DFT results

Task: estimate the PBE+D3(BJ) result for Ga8Te2Se3S3 (space group P3m1, No. 156) (remark: doubtful: the cell and its end members may not have kept one structure).
Answer: energy of mixing ΔE_mix (reference states: Ga4TeSe3 and Ga4TeS3, both in space group P3m1) 5.205 meV atom⁻¹